Computed values

VMnMgO4 [C2221] / r2SCAN+U / nearest-neighbour bond length d(V–O) 1.84 Å / nearest-neighbour bond length d(Mn–O) 2.01 Å / nearest-neighbour bond length d(Mg–O) 2.04 Å